[r²SCAN+rVV10] cesium lutetium sulfide (CsLuS2) [P63/mmc]: crystallographic density D_x = 5.64 g/cc, formation energy with respect to competing phases = -90 meV per atom, cohesive energy (E_coh) = 4.99 eV per atom
[r²SCAN+rVV10] MnP-type vanadium(II) sulfide, ISPIN = 1: crystallographic density D_x = 5.15 g/cc, cohesive energy (E_coh) = 5.09 eV per atom, density of states at the Fermi level = 0.887 per eV per atom; vs experimental value: VS (phase not stated): density = 4.89 g/cm³